Computed values

Q: What does rev-vdW-DF2 give for Ti(CH3CH(CH2)CH3)(N(CH3)2)2Cl adsorbed on Al-terminated γ-TiAl(110)?
A: The smallest bond length between Ti of the adsorbate and Al of the surface is 2.78 Å, the d_min(Ti_ads-Ti_surf) is 2.79 Å, the smallest bond length between C of the adsorbate and Al of the surface is 2.24 Å, the smallest bond length between N of the adsorbate and Al of the surface is 1.95 Å, the smallest bond length between Cl of the adsorbate and Al of the surface is 2.44 Å and the adsorbate Ti–C bond length is 2.25 Å.

Task: estimate the rev-vdW-DF2 result for Ti(N(CH3)2)2(C2H4)Cl adsorbed on Al-terminated Al3Ti(110).
Answer: smallest bond length between Ti of the adsorbate and Al of the surface 2.74 Å, d_min(Ti_ads-Ti_surf) 3.02 Å, smallest bond length between C of the adsorbate and Al of the surface 2.32 Å, smallest bond length between N of the adsorbate and Al of the surface 1.95 Å, smallest bond length between Cl of the adsorbate and Al of the surface 2.43 Å and longest Ti–C bond in the adsorbed species 2.33 Å